Calculated properties

compound & symmetry & case & method & result \\
\hline
Ti₄ZnCoN₂ & Amm2 & - & LDA & density of states within about 0.4 eV of the Fermi energy 0.667 states/eV per atom \\
InGaAlVAs₄ & Pm & ε_[100] = +2.4%, uniaxial & PBEsol & total magnetic moment per atom 0.25 μ_B/atom \\